DFT results

DFT-r2SCAN run on amorphous In-Ga-Zn-O (In:Ga:Zn = 4:1:1), In atom (bonded to 5 O; 3.27 Å from the defect) at an O vacancy holding one H (charge +1; as H on metal; the missing O was bonded to 2 In and 1 Ga; nearest metals Ga at 1.7 Å, In at 2.4 Å, In at 2.6 Å, In at 3.3 Å and In at 3.6 Å) (remark: not checked against measurements; a learned potential made the glass; without the cell's charged background, about 0.2 eV higher per unit of positive charge; with the core hole its sign may differ) finished: initial-state In 1s binding-energy shift (relative to its element's mean in the defect-free film) = -0.12 eV, initial-state In 1s binding-energy shift (relative to the same atom without the defect) = -0.02 eV